Calculated properties

Crystal; Space group; System; Theory; Remark; Substitution energy [eV]
NiIrSi4; R-3m; Zn substitutional on Si (4-fold site), 1 in 16; DFT (LDA); doubtful: it includes the strain energy of another functional's geometry; 0.60
Bi8Pd3Pt; R-3; Cd substitutional on Bi (next to 1 Bi and 3 Pd), 1 in 16; DFT-PBEsol; -; 0.54